1. Pb7Zr10 (P-31m, no. 162): PET-OMat-S (machine-learned potential) G_H 50.37 GPa, E_VRH 128.4 GPa, elastic stiffness c11 169.4 GPa, elastic stiffness c12 63.55 GPa, elastic stiffness c13 52.34 GPa, elastic stiffness c33 180.9 GPa
2. zinc-blende copper(I) bromide: MACE-MPA-0 (machine-learned potential) G_H 11.91 GPa, E_VRH 32.39 GPa, elastic stiffness c11 48.59 GPa, elastic stiffness c12 33.60 GPa, elastic stiffness c44 16.23 GPa, Voigt-Reuss-Hill Poisson ratio ν_VRH 0.360; vs expt.: C11 = 43.5 GPa, C12 = 34.9 GPa, C44 = 14.7 GPa
3. SSc2Se2 (P-6m2, no. 187): MACE-MPA-0 (machine-learned potential) G_H 19.40 GPa, E_VRH 52.17 GPa, elastic stiffness c11 96.45 GPa, elastic stiffness c12 70.06 GPa, elastic stiffness c13 3.52 GPa, elastic stiffness c33 156.6 GPa
4. Mo2P4TaW (Cm, no. 8): SevenNet-0 (machine-learned potential) G_H 62.25 GPa, E_VRH 170.4 GPa, Voigt-Reuss-Hill Poisson ratio ν_VRH 0.369, longitudinal sound velocity v_l (polycrystalline) 5.618 km s⁻¹, polycrystalline shear wave velocity 2.562 km s⁻¹, Θ_D (elastic) 349.4 K
5. NbO4W (Cmmm, no. 65): MACE-MPA-0 (machine-learned potential) (remark: doubtful: it relaxed to a cell whose proportions differ from the given one's by over 8%) G_H 45.09 GPa, E_VRH 122.9 GPa, Voigt-Reuss-Hill Poisson ratio ν_VRH 0.362, longitudinal sound velocity v_l (polycrystalline) 5.289 km s⁻¹, polycrystalline shear wave velocity 2.456 km s⁻¹, Θ_D (elastic) 353.8 K
6. Ge2Si2VW (P4mm, no. 99): MACE-MPA-0 (machine-learned potential) G_H 123.4 GPa, E_VRH 297.6 GPa, elastic stiffness c11 309.5 GPa, elastic stiffness c12 116.6 GPa, elastic stiffness c13 80.32 GPa, elastic stiffness c33 342.0 GPa
7. palladium ditelluride (Pbca, no. 61): rVV10 (remark: doubtful: differences from other cells or methods may come from unequal k-meshes, smearings or other settings) G_H 23.42 GPa, E_VRH 63.32 GPa, Voigt-Reuss-Hill Poisson ratio ν_VRH 0.352
8. AgAuSn2 (P-6m2, no. 187): PET-OMat-S (machine-learned potential) G_H 13.15 GPa, E_VRH 36.83 GPa, elastic stiffness c11 72.64 GPa, elastic stiffness c12 61.01 GPa, elastic stiffness c13 45.60 GPa, elastic stiffness c33 105.8 GPa